DFT results

r²SCAN run on CaPbHf₂O₆ (P4mm) finished: theoretical direct band gap = 4.109 eV